First-principles data

Compound & Space group & System & Theory & Remark & Result \\
\hline
Sc4FeCo3(100) & #139 & film thickness 6.5 Å & HISS & - & net moment 0.38 μB/atom \\
CaPt2Ga2 & P4/nmm & (100) surface, 4.1 Å film & r2SCAN+rVV10 & - & work function 3.81 eV \\
BaB2SiSe6 & #1 & neutral Se vacancy (VSe) (site 4 of 6), 30-atom supercell, elemental reference states & r2SCAN meta-GGA & - & defect formation energy 2.40 eV \\
La2Ni2Ga & Cmmm & neutral Ni-on-Ga antisite, 30-atom cell, from the pure elements & r2SCAN meta-GGA & - & defect formation energy 1.33 eV \\
delta-WN & - & substitutional La on the W site (LaW), 12.5% La doping & r2SCAN meta-GGA & - & lattice constant a 2.929 Å; lattice constant c 2.974 Å; mean distance from the doped site to its 6 nearest neighbours 2.442 Å; change in volume per atom 8.457 % \\
BaSr2Pd(001) & #63 & film thickness 15.5 Å & r2SCAN+SOC & - & surface energy 0.35 J/m2 \\
MgCdZnSe3 & P3m1 & neutral Zn vacancy, 54-atom cell, from the pure elements & DFT (PBEsol) & doubtful & defect formation energy 3.28 eV \\
UBi2O6 & P-3m1 & (11-20) surface, 7.7 Å film & r2SCAN+D4 & doubtful: it includes the strain energy of another functional's geometry & surface energy 0.70 J/m2 \\